Calculated properties

r2SCAN predicts that Sc₆In₃P₂N (C2/m, monoclinic) has a volume of 20.4 Å³ per atom. PBEsol predicts that MgCd₂Zn₃Te₆ (P3m1, trigonal) has an orientationally averaged effective hole mass (harmonic average) of 0.250 m0, a Voigt–Reuss–Hill shear modulus of 17.00 GPa, a polycrystalline Young's modulus (Hill) of 45.15 GPa, an elastic stiffness c11 of 69.75 GPa and an elastic stiffness c12 of 31.31 GPa. evGW@r2SCAN gives CdSnZn2Te4 (I-4) (-1.5% uniaxial strain along [001]) a calculated bandgap of 1.15 eV. HSE06 predicts that Cd₂Hg₂Se₃S (C2, monoclinic) has a ΔE_f of -0.53 eV atom⁻¹.